Compound; Space group; Case; Method; Remark; Result; expt.
monoclinic ordered Sn0.25Ge0.25Si0.5O2; #6; -; r²SCAN; -; "lattice constant a 4.354 Å; lattice constant b 2.863 Å; lattice constant c 8.863 Å; density 5.644 g/cm³; mean distance to the nearest neighbour 1.829 Å; mean distance from Ge to its 6 nearest neighbours 1.887 Å"; -
tetragonal ordered InP0.5As0.5; #115; neutral P(In) defect, 32-atom cell, from the pure elements; SevenNet-0 (machine-learned potential); -; defect formation energy 1.12 eV; -
hexagonal potassium manganese oxide (K6MnO4); #186; Fe(Mn) defect, 1 in 4; RPBE; doubtful: it includes the strain energy of another functional's geometry; substitution energy 0.45 eV; -
trigonal GeSi14C; #156; -; PBE; -; density of states within about 0.4 eV of the Fermi level 0.057 states/eV per atom; -
SrCaPBr; P4/mmm; (110) surface, 9.2 Å film; r²SCAN; -; ionization potential 3.40 eV; -
trigonal barium hafnium sulfide (BaHfS3); #156; (11-20) surface plane, 4.4 Å film; PBE0@PBE; -; calculated band gap 4.63 eV; -
Na3BSe2S; Cc; -; r2SCAN+D3(BJ); -; energy of formation -1.05 eV per atom; -
trigonal ordered ZnSe0.5Te0.5 (11-20); #156; 4.2 Å film; HSE06@PBE; -; calculated band gap 3.60 eV; bulk ZnSe0.5Te0.5 (alloy, F-43m): band gap 2.12 eV
tetragonal ordered RbCl0.5Br0.5 (110); #123; 11.6 Å film; PW91; -; ionization potential 5.44 eV; -
hexagonal MoSSe; #186; 2D slab, 2 layers; PBE+D3(BJ); doubtful; ionization potential 4.46 eV; -
cubic CdTe (110); -; 13.8 Å film; HSE06@PBE; -; calculated smallest direct gap 1.940 eV; bulk CdTe (cubic, F-43m): band gap 1.45 eV
Rb2Bi2Al2O7; P-3m1; -; SevenNet-0 (machine-learned potential); -; "shear modulus (Hill average) 13.43 GPa; Young's modulus (Hill average) 35.88 GPa; elastic constant C11 95.17 GPa; elastic constant C12 40.85 GPa; elastic constant C13 9.27 GPa; elastic constant C33 48.95 GPa"; -
rhombohedral ordered MgS0.5Se0.5; #166; -; mBJ; -; mean electron mass 0.36 electron masses; -
MoNiCuAl; Pmmm; Ga substituting for Al, 12.5% Ga; PW91; -; density of states within about 0.4 eV of the Fermi level 0.955 states/eV per atom; -
TiSnS4; C2/m; sheet, 1 layer; LDA; -; density of states within about 0.2 eV of the Fermi level 0.166 states/eV per atom; -
tetragonal LaGe2NbO8; #119; -; BLYP; -; energy of formation -2.25 eV per atom; -